{"formula": "inverse perovskite Sr3SnO", "case": "+1.6% uniaxial strain along [001]", "xc": "r2SCAN", "V/N [Å³ per atom]": 28}
{"formula": "Zn2STe", "sg": "No. 156", "case": "+3% uniaxial strain along [0001]", "xc": "PET-OMat-S (machine-learned potential)", "V/N [Å³ per atom]": 25}
{"formula": "CaSnSi2O7", "sg": "C2", "xc": "PBEsol", "V/N [Å³ per atom]": 12}
{"formula": "TiSiO4", "sg": "No. 216", "case": "+1.5% biaxial strain in the (001) plane", "xc": "WC", "V/N [Å³ per atom]": 21}